- gaseous TaF5(PMe3), name: pentafluoro(trimethylphosphine)tantalum: G0W0@ωB97X-D3(BJ)//ωB97X-D3(BJ) (remark: not checked against measurements) binding energy of occupied level 19, counted from the highest, with levels of like energy grouped 36.2 eV
- gaseous InMe(dmae), name: (2-dimethylaminoethoxo)(methyl)indium: G0W0@ωB97X-D3(BJ)//ωB97X-D3(BJ) (remark: not checked against measurements) binding energy of occupied level 19, counted from the highest, with levels of like energy grouped 17.0 eV, binding energy of occupied level 20, counted from the highest, with levels of like energy grouped 19.3 eV, binding energy of occupied level 21, counted from the highest, with levels of like energy grouped 21.1 eV, binding energy of occupied level 22, counted from the highest, with levels of like energy grouped 21.2 eV, binding energy of occupied level 23, counted from the highest, with levels of like energy grouped 21.2 eV, binding energy of occupied level 24, counted from the highest, with levels of like energy grouped 23.2 eV
- gaseous Ta(NMe2)5, name: pentakis(dimethylamido)tantalum (PDMAT): G0W0@ωB97X-D3(BJ)//ωB97X-D3(BJ) (remark: not checked against measurements) binding energy of occupied level 19, counted from the highest, with levels of like energy grouped 22.3 eV, binding energy of occupied level 20, counted from the highest, with levels of like energy grouped 22.7 eV, binding energy of occupied level 21, counted from the highest, with levels of like energy grouped 26.6 eV, binding energy of occupied level 22, counted from the highest, with levels of like energy grouped 27.1 eV
- gaseous Hf(NMe2)2(OiPr), name: bis(dimethylamido)(isopropoxo)hafnium: G0W0@ωB97X-D3(BJ)//ωB97X-D3(BJ) (remark: not checked against measurements) binding energy of occupied level 19, counted from the highest, with levels of like energy grouped 22.6 eV, binding energy of occupied level 20, counted from the highest, with levels of like energy grouped 24.2 eV, binding energy of occupied level 21, counted from the highest, with levels of like energy grouped 26.9 eV, binding energy of occupied level 22, counted from the highest, with levels of like energy grouped 29.8 eV, binding energy of occupied level 23, counted from the highest, with levels of like energy grouped 39.0 eV, binding energy of occupied level 24, counted from the highest, with levels of like energy grouped 39.4 eV
- gaseous WF5(OiPr), name: pentafluoro(isopropoxo)tungsten: G0W0@ωB97X-D3(BJ)//ωB97X-D3(BJ) (remark: not checked against measurements) binding energy of occupied level 19, counted from the highest, with levels of like energy grouped 25.8 eV, binding energy of occupied level 20, counted from the highest, with levels of like energy grouped 32.2 eV, binding energy of occupied level 21, counted from the highest, with levels of like energy grouped 36.4 eV, binding energy of occupied level 22, counted from the highest, with levels of like energy grouped 37.1 eV
- gaseous Ru(Me-amd)(CO)2, name: dicarbonyl(N,N'-dimethylacetamidinato)ruthenium: G0W0@ωB97X-D3(BJ)//ωB97X-D3(BJ) (remark: not checked against measurements) binding energy of occupied level 19, counted from the highest, with levels of like energy grouped 17.4 eV, binding energy of occupied level 20, counted from the highest, with levels of like energy grouped 18.5 eV, binding energy of occupied level 21, counted from the highest, with levels of like energy grouped 21.2 eV, binding energy of occupied level 22, counted from the highest, with levels of like energy grouped 23.0 eV, binding energy of occupied level 23, counted from the highest, with levels of like energy grouped 23.9 eV, binding energy of occupied level 24, counted from the highest, with levels of like energy grouped 26.5 eV
- gaseous WCp(CO)2(NO), name: dicarbonyl(cyclopentadienyl)(nitrosyl)tungsten: G0W0@ωB97X-D3(BJ)//ωB97X-D3(BJ) (remark: not checked against measurements) binding energy of occupied level 19, counted from the highest, with levels of like energy grouped 23.4 eV, binding energy of occupied level 20, counted from the highest, with levels of like energy grouped 27.8 eV, binding energy of occupied level 21, counted from the highest, with levels of like energy grouped 34.0 eV, binding energy of occupied level 22, counted from the highest, with levels of like energy grouped 34.7 eV
- gaseous Zr(CF3)(OMe)3, name: trimethoxo(trifluoromethyl)zirconium: G0W0@ωB97X-D3(BJ)//ωB97X-D3(BJ) (remark: not checked against measurements) binding energy of occupied level 19, counted from the highest, with levels of like energy grouped 37.9 eV, binding energy of occupied level 20, counted from the highest, with levels of like energy grouped 38.5 eV
- gaseous Hf(MeCp)2, name: bis(methylcyclopentadienyl)hafnium: G0W0@ωB97X-D3(BJ)//ωB97X-D3(BJ) (remark: not checked against measurements; a ground state's spin is unsure) binding energy of occupied level 19, counted from the highest, with levels of like energy grouped 22.2 eV, binding energy of occupied level 20, counted from the highest, with levels of like energy grouped 23.7 eV, binding energy of occupied level 21, counted from the highest, with levels of like energy grouped 26.7 eV, binding energy of occupied level 22, counted from the highest, with levels of like energy grouped 38.0 eV, binding energy of occupied level 23, counted from the highest, with levels of like energy grouped 38.9 eV
- gaseous ZrCl3(StBu), name: (tert-butanethiolato)trichlorozirconium: G0W0@ωB97X-D3(BJ)//ωB97X-D3(BJ) (remark: not checked against measurements) binding energy of occupied level 19, counted from the highest, with levels of like energy grouped 26.4 eV, binding energy of occupied level 20, counted from the highest, with levels of like energy grouped 38.3 eV